Computed values

We ran HSE06 hybrid DFT on CaSF [C2/m] (on the lattice of BaSF) (remark: without LO-TO splitting) and found that its top zone-centre optical mode is 499 cm^-1.

We ran CAM-B3LYP on tetragonal Bi₂O₂Se [I4/mmm] and found that its calculated band gap is 3.7 eV.

We ran r2SCAN meta-GGA on orthorhombic ordered SrSe₀.₈Te₀.₂ [Immm] and found that its longest Te bond length in the first coordination shell is 3.291 Å.

We ran PBE0-1/3+SOC on CsRbGe2F6 [Pm] and found that its calculated direct gap E_g,dir is 6.280 eV.